Task: estimate the SevenNet-l3i5 (machine-learned potential) result for Zr2SiGeO8 in I-4m2 ((110) biaxial strain, ε = -1%).
Answer: average volume per atom 11.7 Å³ per atom

Q: What does HSE06 hybrid DFT give for Ba3CaTe4 in Cmmm?
A: The theoretical electronic band gap is 2.27 eV.

Q: What does HSE06 hybrid DFT give for In2Ga4PAs5 in Pmm2 (-3.6% uniaxial strain along [001], other dimensions held)?
A: The theoretical electronic band gap is 1.24 eV.

Q: What does HSE06 hybrid DFT give for D03 Fe3Al ((111) biaxial strain, ε = +2.4%)?
A: The average volume per atom is 13.0 Å³ per atom.

Q: What does r2SCAN meta-GGA give for GeTiO4 in Cmmm?
A: The theoretical smallest valence-to-conduction band gap at the same k-point is 1.689 eV.

Task: estimate the HSE06 hybrid DFT result for ZnZrF6 in R-3.
Answer: theoretical electronic band gap 8.86 eV

Q: What does r2SCAN meta-GGA give for BaMgO2 in P4/nmm?
A: The theoretical smallest valence-to-conduction band gap at the same k-point is 3.346 eV.

Task: estimate the rVV10 result for 1T-TiS2 in P-3m1 (+2% uniaxial strain along [11-20], other dimensions held).
Answer: mean density of states in a window of roughly ±0.2 eV centred on EF 0.135 states/eV per atom, strain energy per atom 3.134 meV/atom and uniaxial stress (tension positive) 2.611 GPa

Task: estimate the EAM (force field) result for Pt4PdAu in P2/m.
Answer: average volume per atom 15.3 Å³ per atom

Q: What does DFT-LDA give for La2CdCuSi2 in P-6m2?
A: The mean density of states in a window of roughly ±0.2 eV centred on EF is 0.833 states/eV per atom.

Task: estimate the DFT (PBEsol) result for Be2Zn in Fd-3m.
Answer: mean density of states in a window of roughly ±0.2 eV centred on EF 0.127 states/eV per atom, G_VRH 83.03 GPa, modulus of elasticity (Hill average) 201.8 GPa, C11 220.0 GPa, C12 67.11 GPa and C44 87.75 GPa

Q: What does r²SCAN+rVV10 give for In4SeS3 in Pm?
A: The theoretical electronic band gap is 1.06 eV.

Q: What does r²SCAN+D3(BJ) give for NaTaOCl4 in C2?
A: The formation energy per atom is -2.08 eV per atom.

Task: estimate the DFT (PBEsol) result for GaGeAs in R-3m.
Answer: formation energy per atom -0.13 eV per atom

Task: estimate the DFT (PBEsol) result for rhombohedral alite (Ca3SiO5).
Answer: frequency of the lowest Γ-point optical mode (negative values denote imaginary frequencies) 71.12 cm-1

Task: estimate the r2SCAN meta-GGA result for CaZnGe in Cmcm.
Answer: average volume per atom 21.6 Å³ per atom